Computed values

## CuAs2Se in P3m1, Li(Cu) defect, 1 in 9
rVV10 results
DOS within ~0.4 eV of E_F: 0.499 states/eV per atom

## (0 0 1)-oriented SnPbSe2 surface in Cmmm, 15.1 Å film
r2SCAN results
electron affinity χ: 3.6 eV

## La2Pd4Al3Si in P-4m2, neutral Pd vacancy (site 1 of 3), 30-atom cell, from the pure elements
MACE-MPA-0 (machine-learned potential) results
formation energy E_f: 2.0 eV

## CrTi4CN4 in R3m, C(i)⁰ defect, 40-atom cell
r2SCAN results
DOS within ~0.4 eV of E_F: 0.335 states/eV per atom
spin polarization near the Fermi level: -6.13 %
largest atomic spin magnetic moment: 2.425 μB

## SnCaSr, thin (110)-oriented layer, about 11 Å thick
TASK results
calculated smallest valence-to-conduction band gap at the same k-point: 1.271 eV

## Sn3Zr2S5Se5 in Cm, nanosheet, 1 layer
HISS results
calculated VBM–CBM gap: 1.2 eV

## Hf2TiGeO8 in P2, neutral Ti interstitial, 36-atom cell
evGW0@r2SCAN results
calculated largest energy gap near the Fermi level: 2.029 eV
calculated E_LUMO − E_HOMO: 1.923 eV

## InCa3Na3P4 in P6_3mc, Tl(In) defect, 1 in 4
HISS+SOC results
calculated largest energy gap near the Fermi level: 1.751 eV
calculated E_LUMO − E_HOMO: 1.751 eV

## PtGdSi in I4_1md
PBEsol results
calculated VBM–CBM gap: 0.0 eV

## CoCuK2H6, thin (11-20)-oriented layer, about 11 Å thick (on the ordered crystal's own axes), with F for the outermost H
HISS results
valence band maximum below the vacuum level: 5.8 eV

## (10-10)-oriented Zn2Cd3MgS6 surface in P31m, 17.9 Å film
r2SCAN+D4 results
surface energy per unit area: 0.5 J/m2

## (1 0 0)-oriented Zn3S2Te surface in Imm2, 9.9 Å film
HSE06 results
calculated smallest valence-to-conduction band gap at the same k-point: 3.120 eV

## SbSeCl in P6_3mc, Te(Se) defect, 1 in 18
HSE06+D3(BJ) results
substitution energy: 0.2 eV

## Cu3Ag2Co3 in Cm
r2SCAN results
DOS within ~0.4 eV of E_F: 0.600 states/eV per atom
spin polarization near the Fermi level: -55.68 %
largest atomic spin magnetic moment: 1.903 μB

## (1 1 0)-oriented SnHfS3Se surface in Imm2, 10.4 Å film
HSE12s results
calculated smallest valence-to-conduction band gap at the same k-point: 1.704 eV

## Al3Pt2 in P-3m1, Ga(Al) defect (6-fold site), 1 in 27
SCAN results
DOS within ~0.4 eV of E_F: 0.181 states/eV per atom

## (1 0 0)-oriented WV surface in Cmmm, 10.7 Å film
r2SCAN+D3(BJ)-ATM results
remark: doubtful: it includes the strain energy of another functional's geometry
surface energy per unit area: 3.8 J/m2

## (0 1 0)-oriented TiSiO4 surface in Cmmm, 12.6 Å film
PBEsol results
surface energy per unit area: 1.1 J/m2

## Pd3AuSb8 in R-3, (0001) surface, 3.8 Å film
optB88-vdW results
work function: 4.5 eV

## cubic perovskite ZrBaO3, Cr(Zr) defect, 1 in 8
r2SCAN results
unit-cell edge length a: 4.172 angstrom
mean dopant–neighbour distance over the 6 closest atoms: 1.993 angstrom
lattice volume change on a per-atom basis: -2.373 %

## (1 0 0)-oriented MnCd4S4Se surface in I-4, 4.6 Å film
HISS results
largest atomic spin magnetic moment: 4.469 μB

## Ta5Cu4Ge4 in P-1
r2SCAN-L results
DOS within ~0.4 eV of E_F: 0.295 states/eV per atom

## Ni4Ti3 in R-3, Zr(Ni) defect (8-fold site), 12.5% Zr
HSE06 results
DOS within ~0.4 eV of E_F: 0.682 states/eV per atom

## (0 1 0)-oriented ordered HgSe0.2Te0.8 surface in Cm, 9.1 Å film
PBEsol results
remark: doubtful: the cells may differ in a second way, such as a distortion that only some of them made, so their differences needn't come from the stated change
valence band maximum below the vacuum level: 5.0 eV

## In3GaSeS3 in Pm, Sn substituting for In (next to 1 In and 3 S), 1 in 12
r2SCAN results
unit-cell edge length a: 4.639 angstrom
unit-cell edge length b: 3.921 angstrom
unit cell dimension c: 10.72 angstrom
mean dopant–neighbour distance over the 4 closest atoms: 2.662 angstrom
lattice volume change on a per-atom basis: -1.488 %

## tetragonal potassium titanium tungsten nitride (K₂TiWN₄) in I4̄, neutral titanium-on-potassium antisite (site 1 of 2), simulation box of 40 atoms
vdW-DF2 results
net spin magnetisation per cell: 2.965 μB
largest atomic spin magnetic moment: 1.642 μB

## Fe2PtB2 in P4/mbm
WC results
net magnetization: 0.8 μB/atom

## MgCaP2Se6 in R3, nanosheet, 4 layers
r2SCAN+D3(BJ) results
conduction-band effective mass: 0.47 mₑ

## (1 1 0)-oriented Al5PdRh4 surface in P4/mmm, 6.3 Å film
PBEsol results
work function: 4.8 eV

## PdRb2BrCl2I in Amm2
PET-MAD-S 1.6+D3(BJ) (machine-learned potential) results
transverse elastic wave velocity in the polycrystal: 1.506 km s⁻¹
Debye characteristic temperature from elastic data: 153.1 K

## Mo3CoNi2Si3 in Imm2, (010) surface, 4.0 Å film
LDA results
remark: doubtful: it includes the strain energy of another functional's geometry
surface energy per unit area: 2.4 J/m2

## Fr2SbAs2 in C2/m
HSE06 results
calculated VBM–CBM gap: 0.9 eV